First-principles data

* anatase TiO2 (space group I41/amd), magnesium–nitrogen complex (Mg_{Ti}–N_{O}), energetically preferred configuration in each charge state: HSE06 (remark: an unsure charge correction; the pair may not be bound; not checked against measurements) change in formation energy at a hydrostatic volume change of +1.5% (charge -3, Fermi level at the valence band top) -148 meV, change in formation energy at +2% biaxial strain in the (001) plane (charge -3, Fermi level at the valence band top) -561 meV, change in formation energy at +1% strain under uniaxial stress along [100] in the most favourable orientation (charge -3, Fermi level at the valence band top) -122 meV